crystal  symmetry  case  lab value  method  result
trigonal ordered Bi$_{2}$Se$_{0.5}$S$_{0.5}$  P-3m1  -  -  r2SCAN  a 4.193 Å; unit-cell parameter c 24.25 Å
orthorhombic ordered Sn$_{0.2}$Ge$_{0.6}$Si$_{0.2}$  Imm2  -  -  r2SCAN  a 4.096 Å; b-axis length 4.101 Å; unit-cell parameter c 29.11 Å
orthorhombic OsCl$_{4}$ (osmium tetrachloride)  Cmmm  $\mathrm{Bi_{Os}}$, site fraction 1/6  -  r²SCAN+D3(BJ)  a 8.198 Å; b-axis length 8.290 Å; unit-cell parameter c 3.664 Å; average distance from the dopant site to its 6 nearest neighbors 2.672 Å; ΔV$_{atom}$/V$_{atom}$ 5.158 %
CdZn6S7  No. 160  B replacing Zn (site 2 of 6), site fraction 1/18  -  r2SCAN  a 3.841 Å; unit-cell parameter c 65.80 Å; average distance from the dopant site to its 4 nearest neighbors 1.983 Å; ΔV$_{atom}$/V$_{atom}$ -1.564 %
chalcopyrite silver aluminium sulfide  -  $\mathrm{Fe_{Ag}}$, site fraction 1/8  -  HSE06  a 5.692 Å; unit-cell parameter c 10.43 Å; average distance from the dopant site to its 4 nearest neighbors 2.437 Å; ΔV$_{atom}$/V$_{atom}$ -1.360 %
MAX-phase Ta$_{2}$GaC  -  -  a = 3.1, c = 13.57 Å (MAX phase)  r2SCAN  a 3.105 Å; unit-cell parameter c 13.57 Å
In2Bi2Te5  P-3m1  Zn substituting for In, 1 in 8  -  r²SCAN+D3(BJ)  a 4.333 Å; unit-cell parameter c 18.02 Å; average distance from the dopant site to its 3 nearest neighbors 2.578 Å; ΔV$_{atom}$/V$_{atom}$ 0.227 %
tetragonal Sc$_{2}$Ge  P4/nmm  $\mathrm{Bi_{Ge}}$, site fraction 1/8  -  r2SCAN  a 4.097 Å; unit-cell parameter c 7.536 Å; average distance from the dopant site to its 9 nearest neighbors 3.029 Å; ΔV$_{atom}$/V$_{atom}$ 2.231 %
tetragonal Sc$_{2}$NiAl$_{8}$  P4/mmm  -  -  r2SCAN  a 4.112 Å; unit-cell parameter c 10.69 Å
1T-SnSe2  P-3m1  Na substituting for Sn, 1 in 9  -  r²SCAN+D3(BJ)  a 3.897 Å; unit-cell parameter c 5.830 Å; average distance from the dopant site to its 6 nearest neighbors 2.900 Å; ΔV$_{atom}$/V$_{atom}$ -3.040 %
triclinic Zn$_{3}$Sb$_{2}$ (trizinc diantimonide)  P-1  -  -  r2SCAN  a 4.433 Å; b-axis length 7.622 Å; unit-cell parameter c 8.550 Å
6R-TaSe2  R3m  Co substituting for Ta (site 2 of 2), 1 in 8  -  r²SCAN+rVV10  a 3.442 Å; unit-cell parameter c 38.06 Å; average distance from the dopant site to its 6 nearest neighbors 2.496 Å; ΔV$_{atom}$/V$_{atom}$ -1.418 %